First-principles data

crystal  space group  theory  reflectance (450 nm) [%]  reflectance (550 nm) [%]  reflectance (633 nm) [%]  reflectance (650 nm) [%]
Y₃RhPd₂In₃  P-62m, no. 189  DFT-r2SCAN  48  43  47  48